{"compound": "non-crystalline InGaZnO4 formed by cooling at 270 kelvin per picosecond", "system": "O atom (neighbours Zn at 1.93 Å (which has 4 O), In at 2.06 Å (5 O), In at 2.13 Å (6 O)), melt-quench model no. 6, without defects, 1 eV smearing, energy calibration from the experimental ZnO peak position", "method": "r²SCAN with a full core hole", "remark": "such values missed their lab check; a learned potential made the glass", "onset of the O K-edge absorption (where the cross-section reaches 0.25 Mb) [eV]": 531.10, "centroid of the O K-edge absorption (over 528 to 548 eV) [eV]": 538.50, "peak energy of the O K-edge absorption (1st of 2 peaks) [eV]": 533.5, "peak energy of the O K-edge absorption (2nd of 2 peaks) [eV]": 538.3}
{"compound": "a-In-Ga-O (cation ratio In:Ga = 1:5)", "system": "Ga atom (bonded to 4 O; 3.94 Å from the defect) at interstitial H (charge +1; as a hydroxyl; nearest metals Ga at 2.5 Å, Ga at 2.6 Å, In at 2.8 Å, Ga at 2.8 Å and Ga at 2.8 Å)", "method": "LAK on r²SCAN geometries", "remark": "such values missed their lab check; a learned potential made the glass; includes a lasting rearrangement of the glass", "quadrupole coupling C_Q of ⁷¹Ga [MHz]": -19.3}
{"compound": "AlTiN2", "space_group": "I41/amd", "system": "carbon trapped by the nitrogen vacancy, C next to 3 Al and 3 Ti, including the vacancy's formation, C taken from diamond, removed N referred to the pure element", "method": "r²SCAN+rVV10 on rescaled r²SCAN geometries", "remark": "not checked against measurements", "solution energy (without zero-point energy) [eV]": 2.24}
{"compound": "4H-SiC", "system": "magnesium-for-silicon substitution next to a beryllium-for-silicon substitution, h-site Si next to h-site Si, N↑ − N↓ equivalent to 1 μB with defect charge -1 and 0 μB with defect charge -2, not the ground-state form but a metastable one at charge -2", "method": "HISS", "remark": "the spin is unsure; from an extrapolated curve; such barriers missed their lab check, and real ones can be far lower", "classical capture barrier from the configuration-coordinate curves (electron capture at charge -1) [eV]": 1.53, "classical capture barrier from the configuration-coordinate curves (hole capture at charge -2) [eV]": 0.62}